| Crystal | Symmetry | Method | Remark | Alloy formation enthalpy from the P63/mmc parent compounds CaBi and PtBi [meV atom⁻¹] |
|---|---|---|---|---|
| CaPtBi2 | P-6m2 | PET-OMat-S (machine-learned potential) | doubtful: the cell and its end members may not have kept one structure | 153.8 |